Au$_2$Nb$_3$ (I4/mmm, #139), Fe substituting for Au (Fe$_\text{Au}$), substitution level 1/10 by AM05 → density of states within about 0.4 eV of the Fermi energy 0.743 states/eV per atom, spin polarisation in the vicinity of the Fermi level -7.50 %, cell spin magnetic moment 1.77 Bohr magnetons, maximum spin magnetic moment on a single atom 1.822 Bohr magnetons
Sn$_2$SrBaF$_{12}$ (R$\bar{3}$m, #166) by mBEEF (remark: doubtful: the cell and its end members may not have kept one structure) → BaSnF$_6$–SrSnF$_6$ mixing energy (R$\bar{3}$m endmembers as reference) -0.341 meV atom⁻¹
Ca$_2$GeP$_2$ (Cmc2$_1$, #36), (100) slab, 5.7 Å thick layer by r2SCAN → WF 3.35 eV
BiSn$_2$LiSe$_4$ (P2/m, #10), neutral Bi-on-Sn antisite defect (Bi$_\text{Sn}$) (site 1 of 2), 32 atoms per supercell, pure elements as reference by PBEsol → formation enthalpy 0.54 eV
LaScO4 (Cm) by HSE06+BSE (remark: doubtful) → binding energy of the lowest zero-momentum exciton 1.286 eV, lowest optically allowed excitonic transition energy 3.968 eV
Sn$_2$HfS$_4$Se$_2$ (C2/m, #12), atomically thin sheet, layer count 2 by BEEF-vdW → CBM effective mass 0.69 mₑ
AlIn$_4$P$_2$Sb$_3$ (Imm2, #44) by PBEsol → ΔE$_f$ -0.11 eV atom⁻¹
bismuth(III) phosphate (Cmcm, #63), (100) slab, 10.5 Å thick layer by HSE06 → mean nearest-neighbour distance 1.665 angstrom, separation of the film's two opposite outermost atomic planes 9.304 angstrom, closest atom–atom distance 1.520 angstrom
BaSb$_2$B$_2$O$_7$ (R32, #155), Hf substituting for Sb (Hf$_\text{Sb}$), substitution level 1/8 by r2SCAN+D3(BJ) (remark: doubtful: the moment doesn't fit the electron count, so bands are partly filled on this k-mesh) → cell spin magnetic moment 0.778 Bohr magnetons, maximum spin magnetic moment on a single atom 0.013 Bohr magnetons
Hf$_6$CN$_2$ (P$\bar{3}$1m, #162) by HISS → density of states within about 0.2 eV of the Fermi energy 0.557 states/eV per atom
Ru2Si (Pnma), Fe substituting for Ru (site 2 of 2), 1 in 16 by HSE06 → density of states within about 0.4 eV of the Fermi energy 0.461 states/eV per atom, spin polarisation in the vicinity of the Fermi level 0.44 %, cell spin magnetic moment 2.47 Bohr magnetons, maximum spin magnetic moment on a single atom 3.058 Bohr magnetons
CaCu4In8 (C2/m), neutral In vacancy (site 4 of 4), 26-atom cell by r2SCAN+D4 → density of states within about 0.4 eV of the Fermi energy 0.317 states/eV per atom
Na$_2$K$_3$RbAs$_2$ (P3m1, #156) by r2SCAN+rVV10 → calculated largest energy gap near the Fermi level 0.576 eV, calculated ε(lowest unoccupied) − ε(highest occupied) 0.576 eV
PuSb (Fm-3m), (001) surface, 15.3 Å film by optB86b-vdW (remark: doubtful: it includes the strain energy of another functional's geometry) → E$_{surf}$ 0.88 J m-2
Y2CSe (P63/mmc), Cl substituting for Se, 1 in 8 by r2SCAN+rVV10 → energy of substitution -0.38 eV
CrV$_4$Ti (C2/m, #12), (010) slab, 6.2 Å thick layer by PBEsol → E$_{surf}$ 2.59 J m-2
SnCuSb (F$\bar{4}$3m, #216) by HSE06 → calculated band gap 0.00 eV
AuCaSrO$_2$Cl (P2/m, #10) by PBEsol → ΔE$_f$ -2.16 eV atom⁻¹
inverse Heusler CoFe$_2$Si (F$\bar{4}$3m, #216), Ni substituting for Co (Ni$_\text{Co}$), substitution level 1/8 by PBEsol → a-axis lattice constant 5.540 angstrom, doped-site bond distance d$_{avg}$, averaged over the 8 nearest neighbours 2.418 angstrom, ΔV$_{atom}$/V$_{atom}$ 0.343 %
NbRuIr2 (P4/mmm), Ag substituting for Ir, 1 in 16 by r2SCAN+SOC → density of states within about 0.4 eV of the Fermi energy 0.648 states/eV per atom
Ir$_2$Ru$_2$La$_2$AsP$_3$ (C2, #5) by r2SCAN → density of states within about 0.4 eV of the Fermi energy 0.449 states/eV per atom, LaRuIrAs$_2$–LaRuIrP$_2$ mixing energy (I$\bar{4}$m2 endmembers as reference) -2.140 meV atom⁻¹
Si11C3 (Cm), As substituting for Si (site 7 of 11), 1 in 33 by HISS+SOC → density of states within about 0.4 eV of the Fermi energy 0.087 states/eV per atom
YFe2O4 (P2/m), Co substituting for Fe, 1 in 8 by HISS → cell spin magnetic moment 1 Bohr magnetons
Cs$_3$H$_2$Br (P$\bar{3}$m1, #164), Ba substituting for Cs (Ba$_\text{Cs}$) (next to 6 H), substitution level 1/12 by AM05 (remark: doubtful) → cell spin magnetic moment 0.393 Bohr magnetons, maximum spin magnetic moment on a single atom 0.006 Bohr magnetons